Crystal & Space group & Theory & Modulus of rigidity (Hill average) [GPa] & Young's modulus (Voigt–Reuss–Hill average) [GPa] & Elastic stiffness c11 [GPa] & Elastic stiffness c12 [GPa] & Elastic stiffness c13 [GPa] & Elastic stiffness c33 [GPa] \\
\hline
Sc$_{2}$In$_{2}$Al$_{3}$N$_{7}$ & R3m, no. 160 & SevenNet-0 (machine-learned potential) & 81.94 & 213.9 & 299.4 & 148.9 & 90.34 & 392.4 \\